At the r2SCAN level, Zn3NiHf2 (space group Pmm2) shows a mean Bader charge (Hf) of 1.48 e, a mean Bader charge (Ni) of -1.06 e and a mean Bader charge (Zn) of -0.63 e.

At the r2SCAN level, Au3Pd2Fe (space group P-1) shows a mean Bader charge (Fe) of 0.85 e, a mean Bader charge (Pd) of -0.09 e and a mean Bader charge (Au) of -0.22 e.

At the r2SCAN+rVV10 level, PtNb2S6 (space group C2/m) shows a mean Bader charge (Pt) of 0.19 e, a mean Bader charge (Nb) of 1.94 e and a mean Bader charge (S) of -0.68 e.

According to r2SCAN, SrLaNi4Si2 (space group P-6m2) has a mean Bader charge (Sr) of 1.34 e, a mean Bader charge (La) of 1.45 e, a mean Bader charge (Ni) of -0.60 e and a mean Bader charge (Si) of -0.20 e.

According to r2SCAN, BiCaO3 (space group C2/c) has a mean Bader charge (Ca) of 1.61 e, a mean Bader charge (Bi) of 2.25 e and a mean Bader charge (O) of -1.29 e.

According to r2SCAN+rVV10, Bi4AuPt (space group P2_1/c) has a mean Bader charge (Pt) of -0.86 e, a mean Bader charge (Au) of -0.69 e and a mean Bader charge (Bi) of 0.39 e.

At the r2SCAN level, CuPd2Ti3 (space group Cmmm) shows a mean Bader charge (Ti) of 1.18 e, a mean Bader charge (Pd) of -1.35 e and a mean Bader charge (Cu) of -0.83 e.

According to r2SCAN+U, Sc2NiB4O10 (space group P2_1/c) has a mean Bader charge (Ni) of 1.32 e, a mean Bader charge (Sc) of 2.16 e, a mean Bader charge (B) of 2.43 e and a mean Bader charge (O) of -1.54 e.